Computed values

Compound & Theory & Remark & Energy of the quartet relative to the doublet [kJ/mol] \\
\hline
gaseous Ir(OOH)F5 & PBE0-D3(BJ)//ωB97X-D3(BJ) & spin-contaminated; strong spin-orbit coupling is left out & 14.1 \\